second intermediate in the aqueous cleavage of the Si-N bond of Si(OH)3-NHSiH3 (a cluster model of silicon nitride) by water (helped by H2PO4⁻), 3 further explicit waters, etchant at 1 mol/L, associative path; at this point: adduct | B3LYP-D4/C-PCM | interatomic distance r(Si-N) for the bond to the departing group 2.038 angstrom
180° ferroelectric domain wall parallel to (100) in the polar orthorhombic (Pca2_1) phase of ZrO$_{2}$, same tetragonal pattern in both domains, no polar-layer offset, +1.5% strain along a and 0% along b, both perpendicular to the polarization | r2SCAN meta-GGA (remark: not checked against measurements) | domain wall energy 185.6 mJ/m² | barrier to translate the whole wall by one step with each O remaining in its original cation tetrahedron 72.7 mJ/m² | ΔP across the wall (O staying in its cation tetrahedron) 95.9 μC/cm²
amorphous InGaZnO$_{4}$ cooled from the melt at 270 K/ps, Ga atom (bonded to 4 O; 3.04 Å from the defect) at an O vacancy holding one H (charge -1; as H on metal; the missing O was bonded to 2 In and 1 Ga; nearest metals In at 1.8 Å, Ga at 2.1 Å, In at 2.4 Å, In at 3.5 Å and Ga at 3.5 Å) | r2SCAN meta-GGA (remark: not checked against measurements; a learned potential made the glass; it may ionize in a larger cell; metals trap two of the electrons, and in HSE06 such forms are almost never as stable as charge +1; without the cell's charged background, about 0.2 eV higher per unit of positive charge; with the core hole its sign may differ) | initial-state Ga 1s core-level binding energy shift relative to the Ga average in the defect-free film -0.07 eV | initial-state Ga 1s core-level binding energy shift relative to the same atom in the defect-free structure -0.09 eV
Al3Ti (space group I4/mmm), randomly placed Ti atoms on Al sites, D022 structure, 3.1 per 100 lattice sites, or 4% of the Al sites | r2SCAN on PBEsol geometries | electronic density of states at the Fermi energy, N(E$_{F}$) 0.46 states/(eV atom)